Simulation summary

1. orthorhombic InAsSe3 [Cmc21, no. 36], point defect Se_As: r2SCAN+rVV10 with HSE06 band edges (remark: further charges may be stable) (1+/1-) thermodynamic transition level above the valence band edge 0.63 eV, (1+/1-) thermodynamic transition level below the conduction band edge 0.60 eV
2. rhombohedral Ti2Ru3As2 [R3m, no. 160], point defect Si_As, site 3a at 0 0 0.25: r2SCAN with HSE06 band edges (0/1-) thermodynamic transition level above the valence band edge 0.00 eV, (0/1-) thermodynamic transition level below the conduction band edge 0.89 eV
3. InSiTe [R-3m], In vacancy: r2SCAN+rVV10 with HSE06 band edges (0/1-) thermodynamic transition level above the valence band edge 0.17 eV, (0/1-) thermodynamic transition level below the conduction band edge 0.74 eV
4. corundum (Al2O3), C_Al–V_O center: DFT-HSE06 (remark: C_Al–v_O(-1) can rearrange into a lower defect; C_Al–v_O(-2) can rearrange into a lower defect; C_Al–v_O can rearrange into a lower defect) (1-/2-) thermodynamic transition level above the valence band edge 6.59 eV, (1-/2-) thermodynamic transition level below the conduction band edge 1.52 eV
5. cubic Ga4Sb3As [P-43m, no. 215], point defect O_Sb: r2SCAN+rVV10 with HSE06 band edges (1+/1-) thermodynamic transition level above the valence band edge 0.29 eV, (1+/1-) thermodynamic transition level below the conduction band edge 0.18 eV
6. C2H9BKN [P21/c], Si on N's site: DFT-HSE06 (1+/0) thermodynamic transition level above the valence band edge 1.15 eV, (1+/0) thermodynamic transition level below the conduction band edge 3.87 eV, (0/1-) thermodynamic transition level above the valence band edge 3.67 eV, (0/1-) thermodynamic transition level below the conduction band edge 1.35 eV
7. orthorhombic WO3 [Pbcm, no. 57], point defect V_W: DFT-HSE06 (remark: The perfect crystal gains by a distortion that a defect or a carrier set off in the larger supercell, so it is probably unstable at 0 K, and these numbers are for the undistorted form) (2+/1+) thermodynamic transition level above the valence band edge 0.62 eV, (2+/1+) thermodynamic transition level below the conduction band edge 2.20 eV, (1-/2-) thermodynamic transition level above the valence band edge 1.67 eV, (1-/2-) thermodynamic transition level below the conduction band edge 1.15 eV, (2-/6-) thermodynamic transition level above the valence band edge 2.18 eV, (2-/6-) thermodynamic transition level below the conduction band edge 0.64 eV
8. 4H-SiC, B_C–O_i center: DFT-HSE06 (2+/1+) thermodynamic transition level above the valence band edge 0.03 eV, (2+/1+) thermodynamic transition level below the conduction band edge 3.11 eV, (1+/1-) thermodynamic transition level above the valence band edge 1.82 eV, (1+/1-) thermodynamic transition level below the conduction band edge 1.32 eV
9. monoclinic Li2HPO3·H2O [P21/c, no. 14], point defect V_Li, site 4e at 0.31 0.16 0.44: DFT-HSE06 (remark: further charges may be stable) (0/1-) thermodynamic transition level above the valence band edge 1.05 eV, (0/1-) thermodynamic transition level below the conduction band edge 6.87 eV
10. BaSr4Au2O8 [I4/mmm], Ba on Au's site: DFT-HSE06 (0/1-) thermodynamic transition level above the valence band edge 1.21 eV, (0/1-) thermodynamic transition level below the conduction band edge 1.81 eV
11. AgInTe2 [I-42d], In on Ag's site: DFT-HSE06 (remark: further charges may be stable) (2+/0) thermodynamic transition level above the valence band edge 0.89 eV, (2+/0) thermodynamic transition level below the conduction band edge 0.10 eV
12. wurtzite BP [P63mc, no. 186], point defect C_P: r2SCAN with HSE06 band edges (0/1-) thermodynamic transition level above the valence band edge 0.08 eV, (0/1-) thermodynamic transition level below the conduction band edge 1.63 eV
13. chalcopyrite MgSiP2 [I-42d], V on Mg's site: DFT-HSE06 (1+/0) thermodynamic transition level above the valence band edge 0.92 eV, (1+/0) thermodynamic transition level below the conduction band edge 1.08 eV
14. rhombohedral Ba2NdSbO6 [R-3, no. 148], point defect Sb_Nd: DFT-HSE06 (remark: 4f levels left out) (2+/0) thermodynamic transition level above the valence band edge 2.87 eV, (2+/0) thermodynamic transition level below the conduction band edge 2.86 eV, (0/2-) thermodynamic transition level above the valence band edge 4.36 eV, (0/2-) thermodynamic transition level below the conduction band edge 1.36 eV, (2-/4-) thermodynamic transition level above the valence band edge 4.43 eV, (2-/4-) thermodynamic transition level below the conduction band edge 1.30 eV
15. monoclinic BaSb2Se4 [P21/c, no. 14], point defect Sn_Sb, site 4e at 0.4 0.03 0.59: DFT-HSE06 (1+/1-) thermodynamic transition level above the valence band edge 0.56 eV, (1+/1-) thermodynamic transition level below the conduction band edge 1.09 eV
16. PdSeO4 [C2/c], F on O's site, site 8f at 0.18 0.08 0.78: DFT-HSE06 (0/1-) thermodynamic transition level above the valence band edge 1.25 eV, (0/1-) thermodynamic transition level below the conduction band edge 2.05 eV